DFT results

| crystal | symmetry | case | method | result |
|---|---|---|---|---|
| Ag2CrO4Sc | R-3m, rhombohedral | double counting: following, kelvin: 600 | PBEsol+DMFT at 600 K, paramagnetic | E_g (DMFT, paramagnetic) 2.1 eV; maximum persistent local moment μ_loc (one Cartesian component, paramagnetic DMFT) 2.9 μ_B; highest DMFT-calculated instantaneous local moment along the quantization axis 3.08 μ_B |
| Co4InLu | F-43m, cubic | double counting: fixed, kelvin: 600 | PBEsol+DMFT at 600 K with a fixed double counting, paramagnetic | E_g (DMFT, paramagnetic) 0.0 eV; effective mass enhancement from dynamical mean-field theory 2.2; DMFT electronic specific heat coefficient per formula unit 76.2 mJ/(mol K²); maximum persistent local moment μ_loc (one Cartesian component, paramagnetic DMFT) 0.7 μ_B; highest DMFT-calculated instantaneous local moment along the quantization axis 1.56 μ_B |